First-principles data

According to r2SCAN+rVV10, Y7RhBr12 (R-3, no. 148) has an energy above hull of 7 meV/atom, a cohesive energy of 4.54 eV/atom and a density of 4.55 g/cm³.

According to r2SCAN, Pd3Se (Cmcm, no. 63) has an elastic constant (C44) of 32.2 GPa, an elastic constant (C55) of 20.4 GPa and an elastic constant (C66) of 66.2 GPa.

At the r2SCAN+rVV10 level, C18H15NO5 (Cc, no. 9) shows a calculated band gap of 3.2 eV.

At the r2SCAN + spin-orbit coupling level, ordered Cs2Rb0.5Na0.5Sb (P-6m2, no. 187) shows a valence spin splitting of 140 meV and a conduction spin splitting of 0.00 meV.

According to r2SCAN+rVV10, MgGa2Cl8 (C2/c, no. 15) has a mean Bader basin volume (Mg) of 5.5 Å³, a mean Bader basin volume (Ga) of 10.9 Å³ and a mean Bader basin volume (Cl) of 31.3 Å³.

According to r2SCAN, Sc2Zn3Al (Fmmm, no. 69) has a log moment slope with log volume of -1.15 and a hydrostatic bulk modulus of 84.1 GPa.

According to r2SCAN, Y2ScSn2 (P4/mbm, no. 127) has a mean Bader charge (Y) of 1.49 e, a mean Bader charge (Sc) of 0.96 e and a mean Bader charge (Sn) of -1.97 e.

At the r2SCAN level, AuScSnSeS2 (Cmcm) shows a mean Bader basin volume (Au) of 24.4 Å³, a mean Bader basin volume (Sc) of 10.5 Å³, a mean Bader basin volume (Sn) of 21.9 Å³, a mean Bader basin volume (Se) of 28.2 Å³ and a mean Bader basin volume (S) of 27.5 Å³.